Computed values

r2SCAN run on weberite-type La3O7Ta(110) surface, half a layer of O termination above 2 O and O, from the bulk band edges finished: EA = 2.34 eV
HSE06 run on Ag3F7Pd(110) surface (space group Cm), F termination above Ag, F and F, from the bulk band edges finished: EA = 5.56 eV
r2SCAN+rVV10 run on Ag2GaInSe4(102) surface (space group I-4), Se termination above Ag2InGaSe2, from the bulk band edges finished: EA = 5.07 eV
HSE06 run on Cs2Mn(SO4)2·6H2O(010) surface (space group P2_1/c), O termination above OH, from the bulk band edges finished: EA = 1.03 eV
HSE06 run on elpasolite-type F6H8InN2Na(110) surface, 2 F termination above 2 H, from the bulk band edges finished: EA = 2.38 eV
HSE06 run on GeMg6O8(100) surface (space group Fm-3m), Mg2GeO4 termination above O, from the bulk band edges finished: EA = 0.88 eV
r2SCAN run on CuO6Se2Sr(100) surface (space group C2/c), O termination above Se, from the bulk band edges finished: EA = 4.40 eV
r2SCAN run on H6MgSr2(0001) surface (space group P-3m1), Sr termination above 3 H, from the bulk band edges finished: EA = 0.51 eV